* ScAl$_{3}$ (No. 221), Cu3Au-type structure, (100) biaxial tension, in-plane strains equal, out-of-plane direction relaxed: r²SCAN (remark: past the first instability in r2SCAN) elastic strain energy per atom under a biaxial strain of 10% 173.4 meV atom⁻¹, elastic strain energy per atom under a biaxial strain of 10.5% 187.0 meV atom⁻¹, elastic strain energy per atom under a biaxial strain of 11% 199.4 meV atom⁻¹, elastic strain energy per atom under a biaxial strain of 12% 217.9 meV atom⁻¹
* Co (No. 194), stretched equally in all directions within (10$\bar{1}$0), thickness unconstrained: GGA-PBEsol elastic strain energy per atom under a biaxial strain of 0.8% 1.9 meV atom⁻¹, elastic strain energy per atom under a biaxial strain of 2% 11.0 meV atom⁻¹, elastic strain energy per atom under a biaxial strain of 4% 40.9 meV atom⁻¹, elastic strain energy per atom under a biaxial strain of 6% 86.4 meV atom⁻¹
* ZrN (No. 225), strained along the (100) plane normal, no lateral cell relaxation: r²SCAN (remark: past the first instability in r2SCAN) strain energy at 12% tensile strain 188.9 meV atom⁻¹, strain energy at 15% tensile strain 263.1 meV atom⁻¹, strain energy at 18% tensile strain 335.7 meV atom⁻¹
* SiC (No. 216), stretched equally in all directions within (100), thickness unconstrained: r²SCAN elastic strain energy per atom under a biaxial strain of 0.8% 1.8 meV atom⁻¹, elastic strain energy per atom under a biaxial strain of 2% 11.4 meV atom⁻¹, elastic strain energy per atom under a biaxial strain of 4% 43.8 meV atom⁻¹, elastic strain energy per atom under a biaxial strain of 6% 94.9 meV atom⁻¹, elastic strain energy per atom under a biaxial strain of 8% 162.4 meV atom⁻¹, elastic strain energy per atom under a biaxial strain of 10% 244.5 meV atom⁻¹
* GaSb (No. 216), under (001)[110] shear, all other stress components relaxed: r²SCAN deformation energy (1.4% strain in shear) 0.8 meV atom⁻¹, deformation energy (3.5% strain in shear) 4.8 meV atom⁻¹, deformation energy (7% strain in shear) 19.0 meV atom⁻¹, deformation energy (10.5% strain in shear) 42.0 meV atom⁻¹, deformation energy (14% strain in shear) 73.0 meV atom⁻¹, deformation energy (17.5% strain in shear) 110.3 meV atom⁻¹
* AlCo (No. 221), under (110)[001] shear, all other stress components relaxed: r²SCAN (remark: run without spin, though a magnetic state lies lower at the highest stress) deformation energy (21% strain in shear) 214.0 meV atom⁻¹, deformation energy (24.5% strain in shear) 275.3 meV atom⁻¹, deformation energy (28% strain in shear) 338.8 meV atom⁻¹, deformation energy (31.5% strain in shear) 402.3 meV atom⁻¹, deformation energy (35% strain in shear) 464.9 meV atom⁻¹
* CuI (No. 216), tensile loading in the [100] direction, uniaxial stress state: r²SCAN (remark: past the first instability in r2SCAN) strain energy at 45% tensile strain 460.2 meV atom⁻¹, strain energy at 47.5% tensile strain 506.8 meV atom⁻¹, strain energy at 50% tensile strain 554.6 meV atom⁻¹, strain energy at 52.5% tensile strain 603.1 meV atom⁻¹, strain energy at 55% tensile strain 652.4 meV atom⁻¹, strain energy at 57.5% tensile strain 702.4 meV atom⁻¹
* Mo$_{2}$C (No. 60), ζ-Fe$_{2}$N type, a < c < b, tensile σ along [010] only, all other stress components zero: r²SCAN (remark: past the first instability in r2SCAN) strain energy at 12.5% tensile strain 177.5 meV atom⁻¹, strain energy at 15% tensile strain 239.2 meV atom⁻¹, strain energy at 17.5% tensile strain 302.5 meV atom⁻¹, strain energy at 20% tensile strain 364.4 meV atom⁻¹
* ZrO$_{2}$ (No. 14), baddeleyite form, lattice parameters a < b < c, monoclinic angle β = 99°, under (110)[001] shear stress only: r²SCAN deformation energy (1.4% strain in shear) 0.6 meV atom⁻¹, deformation energy (3.5% strain in shear) 3.6 meV atom⁻¹, deformation energy (7% strain in shear) 14.4 meV atom⁻¹, deformation energy (8.8% strain in shear) 22.4 meV atom⁻¹, deformation energy (10.5% strain in shear) 32.1 meV atom⁻¹, deformation energy (12.2% strain in shear) 43.3 meV atom⁻¹
* ZrC (Fm-3m), in shear on (111) along [11-2], other stresses relaxed: r²SCAN (remark: past the first instability in r2SCAN) deformation energy (38.5% strain in shear) 919.8 meV atom⁻¹, deformation energy (42% strain in shear) 1058.8 meV atom⁻¹, deformation energy (45.5% strain in shear) 1201.2 meV atom⁻¹, deformation energy (49% strain in shear) 1341.6 meV atom⁻¹, deformation energy (52.5% strain in shear) 1483.2 meV atom⁻¹
* BAs (F-43m), in biaxial tension in (111), equal strains in the plane, free along its normal: r²SCAN elastic strain energy per atom under a biaxial strain of 24% 980.7 meV atom⁻¹
* Cu (No. 225), ordered alloy formed by replacing 1 out of every 16 Cu atoms with Sb, neutral Cu$_{15}$Sb cell of space group Im-3m, uniaxial tension along [110], other stress components relaxed: r²SCAN strain energy at 1% tensile strain 0.5 meV atom⁻¹, strain energy at 2.5% tensile strain 2.5 meV atom⁻¹, strain energy at 5% tensile strain 8.3 meV atom⁻¹, strain energy at 6.2% tensile strain 11.8 meV atom⁻¹, strain energy at 7.5% tensile strain 15.3 meV atom⁻¹, strain energy at 8.1% tensile strain 17.1 meV atom⁻¹
* Al$_{3}$Ti (No. 139), D0₂₂, ideal tension in [001], relaxed transverse and shear stresses: r²SCAN (remark: past the first instability in r2SCAN) strain energy at 22.5% tensile strain 373.7 meV atom⁻¹, strain energy at 25% tensile strain 438.4 meV atom⁻¹, strain energy at 27.5% tensile strain 503.7 meV atom⁻¹, strain energy at 30% tensile strain 568.9 meV atom⁻¹, strain energy at 32.5% tensile strain 633.1 meV atom⁻¹
* Ru (No. 225), tensile loading in the [110] direction, uniaxial stress state: r²SCAN strain energy at 1% tensile strain 2.0 meV atom⁻¹, strain energy at 2.5% tensile strain 12.3 meV atom⁻¹
* TaSi$_{2}$ (No. 180), C40-type structure, fully relaxed shear deformation in the (11$\bar{2}$0)[0001] system: r²SCAN deformation energy (22.8% strain in shear) 286.6 meV atom⁻¹, deformation energy (24.5% strain in shear) 299.6 meV atom⁻¹
* NaCl (Fm-3m), in tension along [111], other stresses relaxed: r²SCAN strain energy at 15% tensile strain 56.3 meV atom⁻¹, strain energy at 17.5% tensile strain 76.1 meV atom⁻¹, strain energy at 20% tensile strain 98.8 meV atom⁻¹
* Ga$_{2}$O$_{3}$ (No. 12), β-Ga2O3 structure, b < c < a, β = 104°, uniaxial compression along [001], all other stress components relaxed: r²SCAN (remark: past the first instability in r2SCAN) strain energy at 24% compressive strain 632.2 meV atom⁻¹, strain energy at 24.2% compressive strain 649.6 meV atom⁻¹, strain energy at 24.5% compressive strain 666.9 meV atom⁻¹, strain energy at 25% compressive strain 702.2 meV atom⁻¹, strain energy at 25.5% compressive strain 736.9 meV atom⁻¹, strain energy at 26% compressive strain 769.2 meV atom⁻¹
* AlNi (No. 221), strained along the (110) plane normal, no lateral cell relaxation: r²SCAN (remark: past the first instability in r2SCAN) strain energy at 12% tensile strain 129.9 meV atom⁻¹, strain energy at 15% tensile strain 188.8 meV atom⁻¹, strain energy at 18% tensile strain 252.5 meV atom⁻¹, strain energy at 21% tensile strain 318.7 meV atom⁻¹, strain energy at 24% tensile strain 385.3 meV atom⁻¹, strain energy at 27% tensile strain 450.6 meV atom⁻¹
* PdSi (No. 62), structure type MnP, b < a < c, shear plane (101), shear direction [010], all other σ$_{ij}$ = 0: r²SCAN deformation energy (15.8% strain in shear) 88.7 meV atom⁻¹, deformation energy (17.5% strain in shear) 102.3 meV atom⁻¹
* SrF$_{2}$ (No. 225), fluorite phase, (001)[100] shear deformation with the remaining strain components free to relax: r²SCAN deformation energy (1.4% strain in shear) 0.3 meV atom⁻¹, deformation energy (3.5% strain in shear) 2.0 meV atom⁻¹, deformation energy (7% strain in shear) 8.1 meV atom⁻¹, deformation energy (10.5% strain in shear) 18.3 meV atom⁻¹, deformation energy (14% strain in shear) 32.7 meV atom⁻¹, deformation energy (17.5% strain in shear) 51.2 meV atom⁻¹
* NiSi$_{2}$ (No. 225), CaF2 prototype, tensile axis ∥ [100], all other σ$_{ij}$ = 0: r²SCAN (remark: past the first instability in r2SCAN) strain energy at 70% tensile strain 1063.6 meV atom⁻¹
* WC (P-6m2), WC-type structure, in shear on (10-11) along [-12-10], other stresses relaxed: r²SCAN deformation energy (19.7% strain in shear) 296.8 meV atom⁻¹, deformation energy (21% strain in shear) 327.9 meV atom⁻¹, deformation energy (22.8% strain in shear) 368.6 meV atom⁻¹, deformation energy (24.5% strain in shear) 407.0 meV atom⁻¹
* CdSe (No. 186), wurtzite phase, under pure shear stress on the (0001) plane in the [2$\bar{1}$$\bar{1}$0] direction: r²SCAN deformation energy (1.4% strain in shear) 0.2 meV atom⁻¹, deformation energy (3.5% strain in shear) 1.4 meV atom⁻¹, deformation energy (7% strain in shear) 5.6 meV atom⁻¹, deformation energy (10.5% strain in shear) 12.5 meV atom⁻¹, deformation energy (14% strain in shear) 21.9 meV atom⁻¹, deformation energy (17.5% strain in shear) 33.4 meV atom⁻¹
* RuO$_{2}$ (No. 136), rutile-type, (110)[001] shear, all other stress components relaxed: r²SCAN (remark: run without spin, though a magnetic state lies lower at the highest stress) deformation energy (1.4% strain in shear) 0.8 meV atom⁻¹, deformation energy (3.5% strain in shear) 4.9 meV atom⁻¹, deformation energy (7% strain in shear) 19.6 meV atom⁻¹, deformation energy (10.5% strain in shear) 44.0 meV atom⁻¹, deformation energy (14% strain in shear) 78.0 meV atom⁻¹, deformation energy (17.5% strain in shear) 121.4 meV atom⁻¹
* Mo (No. 229), ordered alloy formed by replacing 1 out of every 16 Mo atoms with Te, neutral Mo$_{15}$Te supercell, space group Pm-3m, uniaxial tension along [100], transverse stresses relaxed: r²SCAN strain energy at 1% tensile strain 1.5 meV atom⁻¹, strain energy at 2.5% tensile strain 9.0 meV atom⁻¹, strain energy at 5% tensile strain 33.9 meV atom⁻¹, strain energy at 7.5% tensile strain 71.6 meV atom⁻¹, strain energy at 10% tensile strain 118.8 meV atom⁻¹, strain energy at 12.5% tensile strain 171.4 meV atom⁻¹
* Ag (No. 225), under (110)[001] shear, all other stress components relaxed: r²SCAN (remark: past the first instability in r2SCAN) deformation energy (17.5% strain in shear) 65.5 meV atom⁻¹, deformation energy (21% strain in shear) 89.2 meV atom⁻¹, deformation energy (23% strain in shear) 102.5 meV atom⁻¹, deformation energy (24.5% strain in shear) 112.5 meV atom⁻¹, deformation energy (26.2% strain in shear) 123.5 meV atom⁻¹, deformation energy (28% strain in shear) 133.9 meV atom⁻¹